Computed values

With LAK, we obtain for AlTiRh3Ir3 (Fmmm, No. 69) a density of electronic states g(E) within roughly 0.4 eV on either side of the Fermi level of 0.742 states/eV per atom.
With TM, we obtain for SrAuZn2Ga (I4mm) a density of electronic states g(E) within roughly 0.4 eV on either side of the Fermi level of 0.465 states/eV per atom.
Calculations on Ni12PtFeCo4 (P-1, No. 2) with SOGGA11 yield a density of electronic states g(E) within roughly 0.4 eV on either side of the Fermi level of 1.339 states/eV per atom, a spin polarization around the Fermi energy of -55.89 % and a largest local spin magnetic moment μ_spin of 2.596 Bohr magnetons.
Calculations on the Si_Al defect (4-fold site) in Al4PtRu (R-3m, No. 166) (site fraction 1/16) with r²SCAN yield a density of electronic states g(E) within roughly 0.4 eV on either side of the Fermi level of 0.403 states/eV per atom.
Calculations on Ca3PdAg2 (P4/mmm) with PBEsol yield a density of electronic states g(E) within roughly 0.4 eV on either side of the Fermi level of 0.551 states/eV per atom.
Calculations on Rh2NiFe7Ta2 (P2_1, No. 4) (middle dopant pair) with r²SCAN yield a density of electronic states g(E) within roughly 0.4 eV on either side of the Fermi level of 0.792 states/eV per atom, a spin polarization around the Fermi energy of -43.93 %, a total magnetization of the cell of 35.54 Bohr magnetons and a largest local spin magnetic moment μ_spin of 2.690 Bohr magnetons.
With PBEsol, we obtain for a neutral Mo vacancy in ScMo2Fe9 (R-3m) (36-atom cell) a density of electronic states g(E) within roughly 0.4 eV on either side of the Fermi level of 1.196 states/eV per atom, a spin polarization around the Fermi energy of -0.53 %, a total magnetization of the cell of 34.17 Bohr magnetons and a largest local spin magnetic moment μ_spin of 1.827 Bohr magnetons.
With PBEsol, we obtain for the Ti_Ni defect in L10 PtNi (site fraction 1/16) a density of electronic states g(E) within roughly 0.4 eV on either side of the Fermi level of 1.431 states/eV per atom, a spin polarization around the Fermi energy of -31.72 %, a total magnetization of the cell of 13.47 Bohr magnetons and a largest local spin magnetic moment μ_spin of 0.665 Bohr magnetons.
Calculations on SnAl3Ga2Ba5 (P-6m2, No. 187) with r2SCAN+SOC yield a density of electronic states g(E) within roughly 0.4 eV on either side of the Fermi level of 0.376 states/eV per atom.
Calculations on Zr substituting for Hf in HfNbTi3C5 (I4mm) (1 in 5) with r2SCAN+rVV10 yield a density of electronic states g(E) within roughly 0.4 eV on either side of the Fermi level of 0.211 states/eV per atom.
With MS0, we obtain for ZnCu3Ca4 (Pmm2, No. 25) a density of electronic states g(E) within roughly 0.4 eV on either side of the Fermi level of 0.571 states/eV per atom.
With r²SCAN, we obtain for a neutral Rh-on-Al antisite (8-fold site) in Rh3NiAl4 (P4/mmm) (32-atom cell) a density of electronic states g(E) within roughly 0.4 eV on either side of the Fermi level of 0.435 states/eV per atom.
Calculations on C11b Cr2Al (I4/mmm) with vdW-DF3-opt2 yield a density of electronic states g(E) within roughly 0.4 eV on either side of the Fermi level of 0.784 states/eV per atom.
Calculations on the Ni_Rh defect in Al2RhRu (Fm-3m, No. 225) (site fraction 1/8) with PBEsol (remark: doubtful) yield a density of electronic states g(E) within roughly 0.4 eV on either side of the Fermi level of 0.350 states/eV per atom.
With r²SCAN, we obtain for the Hf_Zr defect in AuZr2Ge2 (P4/mbm, No. 127) (site fraction 1/12) a density of electronic states g(E) within roughly 0.4 eV on either side of the Fermi level of 0.389 states/eV per atom.
Calculations on MoCoNi2Si5 (I-4m2) with AM05 yield a density of electronic states g(E) within roughly 0.4 eV on either side of the Fermi level of 0.457 states/eV per atom.
Calculations on Co substituting for Fe in cubic BaFeO3 (Pm-3m) (1 in 7) with HSE06 yield a density of electronic states g(E) within roughly 0.4 eV on either side of the Fermi level of 0.072 states/eV per atom, a spin polarization around the Fermi energy of 96.87 %, a total magnetization of the cell of 25 Bohr magnetons and a largest local spin magnetic moment μ_spin of 3.485 Bohr magnetons.
With r²SCAN, we obtain for the Va_Rh (q = 0) defect in Cu9Pd2Rh (P4/mmm, No. 123) (simulation box of 48 atoms) a density of electronic states g(E) within roughly 0.4 eV on either side of the Fermi level of 0.482 states/eV per atom.
With HSE06, we obtain for Co3Rh (P6_3/mmc, No. 194) a density of electronic states g(E) within roughly 0.4 eV on either side of the Fermi level of 0.438 states/eV per atom, a spin polarization around the Fermi energy of -52.28 % and a largest local spin magnetic moment μ_spin of 2.186 Bohr magnetons.
With SOGGA, we obtain for InZnCoZr (F-43m, No. 216) a density of electronic states g(E) within roughly 0.4 eV on either side of the Fermi level of 0.520 states/eV per atom.
Calculations on ZrHf2SeTe5 (P3m1, No. 156) with rVV10 yield a density of electronic states g(E) within roughly 0.4 eV on either side of the Fermi level of 0.267 states/eV per atom.
With r2SCAN+SOC, we obtain for the Ag_i (q = 0) defect in In2AgAu8 (Immm, No. 71) (simulation box of 33 atoms) a density of electronic states g(E) within roughly 0.4 eV on either side of the Fermi level of 0.306 states/eV per atom.
With r2SCAN+D3(BJ), we obtain for the Zr_Nb defect (site 2 of 5) in Al2Nb5TiC4 (P3m1, No. 156) (site fraction 1/20) a density of electronic states g(E) within roughly 0.4 eV on either side of the Fermi level of 0.316 states/eV per atom.
With r²SCAN, we obtain for La2Ni2GeSi (P-6m2) a density of electronic states g(E) within roughly 0.4 eV on either side of the Fermi level of 0.869 states/eV per atom.